DFT results

Ce2Si7 (space group Cmmm), In substituting for Si (4-fold site), 1 in 28 by HSEsol -> density of states within about 0.4 eV of the Fermi energy 0.566 states/eV per atom
Al₈C₃N₄ (space group R3̄m), Sb(Al) defect (next to 3 C), 1 in 24 by PBEsol -> density of states within about 0.4 eV of the Fermi energy 0.107 states/eV per atom
MgRh2PdB (space group P4/mmm), neutral B-on-Pd antisite, 30-atom cell by PBEsol -> density of states within about 0.4 eV of the Fermi energy 0.635 states/eV per atom
AgCu4 (space group I4/mmm) by r2SCAN -> density of states within about 0.4 eV of the Fermi energy 0.271 states/eV per atom
C₇GeSi₆Sn₂ (space group Cm), neutral Ge(Sn) defect (site 1 of 2), 32-atom cell by OFR2 -> density of states within about 0.4 eV of the Fermi energy 0.069 states/eV per atom
N₅Nb₄ (space group I4/m), S(N) defect (4-fold site), 1 in 20 by PBEsol -> density of states within about 0.4 eV of the Fermi energy 0.323 states/eV per atom
La₂Pd₃Sn₄Ti (space group C222), Pb(Sn) defect (site 2 of 3), 1 in 12 by r²SCAN+SOC -> density of states within about 0.4 eV of the Fermi energy 0.511 states/eV per atom
Hf2ZrPd9 (space group P4/mmm) by r2SCAN (remark: doubtful: the average over energy may be far from the value at the Fermi level itself, and can even change the other way) -> density of states within about 0.4 eV of the Fermi energy 0.553 states/eV per atom
B₄NiY (space group I4/mmm), neutral Va(Ni) defect, 24-atom cell by LDA -> density of states within about 0.4 eV of the Fermi energy 0.281 states/eV per atom
Ca3ZnO (space group R-3m), In substituting for Zn, 1 in 7 by r2SCAN -> density of states within about 0.4 eV of the Fermi energy 0.532 states/eV per atom
antiperovskite Co₄N, Ni(Co) defect (12-fold site), 1 in 32 by r2SCAN -> density of states within about 0.4 eV of the Fermi energy 0.923 states/eV per atom, spin polarization P close to the Fermi level -80.08 %, net spin magnetisation per cell 52.9 Bohr magnetons, largest on-site spin moment 2.089 Bohr magnetons
Ag₂Pd₉Pt (space group P4/mmm), Cd(Ag) defect, 1 in 4 by HSE06 -> density of states within about 0.4 eV of the Fermi energy 0.899 states/eV per atom
Ta3Mo3C5N (space group P2) by HSE06 -> density of states within about 0.4 eV of the Fermi energy 0.404 states/eV per atom, TaMoN₂–TaMoC₂ mixing energy (Pmm2 endmembers as reference) -54.1 meV per atom
Sc5Co2As (space group Fmmm), P substituting for As, 1 in 4 by HSE06 -> density of states within about 0.4 eV of the Fermi energy 0.671 states/eV per atom
HfPtSe2Te2 (space group P-3m1), neutral Hf vacancy, 24-atom cell by HSE06 -> density of states within about 0.4 eV of the Fermi energy 0.317 states/eV per atom
Zr5Sn4 (space group P63/mcm), Pb substituting for Sn (8-fold site), 6.25% Pb by PBEsol -> density of states within about 0.4 eV of the Fermi energy 0.594 states/eV per atom